formula  space group  system  method  result
Ga$_{2}$Al$_{3}$NP$_{4}$  Cm, No. 8  (100)-plane biaxial strain: -0.5%  PBEsol  first-shell N bond distance (max.) 2.050 Å; strain perpendicular to the (100) plane 0.357 %
Hf$_{3}$AlN  Cmcm, No. 63  (001)-plane biaxial strain: +0.75%  PBE  first-shell N bond distance (max.) 2.266 Å; strain perpendicular to the (001) plane -0.537 %
Zn$_{4}$SnGeSi$_{2}$N$_{8}$  P1, No. 1  (001)-plane biaxial strain: -3%  PBE  first-shell N bond distance (max.) 2.098 Å; strain perpendicular to the (001) plane 2.425 %
ferroelectric sodium nitrite  -  uniaxially strained by +1.6% along [010]  PBEsol  first-shell N bond distance (max.) 1.263 Å; mean transverse normal strain -0.541 %
Ti$_{7}$NbN$_{8}$  C2/m, No. 12  uniaxially strained by +2% along [100]  PBEsol  first-shell N bond distance (max.) 2.172 Å; mean transverse normal strain -0.540 %
GeSn2N4  P21/m  +2% uniaxial strain along [001]  PBEsol  first-shell N bond distance (max.) 2.069 Å; mean transverse normal strain -0.693 %
ZrTiN$_{2}$O  Cm, No. 8  under 20 GPa pressure  PBEsol  first-shell N bond distance (max.) 2.235 Å; change in cell volume -7.012 %
WMoN$_{3}$F$_{3}$  Cm, No. 8  (100)-plane biaxial strain: +2.4%  PBEsol  first-shell N bond distance (max.) 1.853 Å; strain perpendicular to the (100) plane -0.405 %
HfZr2CN2  C2  +1.2% uniaxial strain along [010]  PBE  first-shell N bond distance (max.) 2.374 Å; mean transverse normal strain -0.272 %
HfZrCN  P2/m, No. 10  uniaxially strained by -1.5% along [001]  PBEsol  first-shell N bond distance (max.) 2.302 Å; mean transverse normal strain 0.346 %
Hf$_{2}$ZrNb$_{2}$N$_{5}$  Immm, No. 71  (001)-plane biaxial strain: +1.5%  PBEsol  first-shell N bond distance (max.) 2.260 Å; strain perpendicular to the (001) plane -1.202 %
Nb$_{2}$WCrN$_{4}$  Amm2, No. 38  (001)-plane biaxial strain: -2%  PBEsol  first-shell N bond distance (max.) 2.200 Å; strain perpendicular to the (001) plane 1.161 %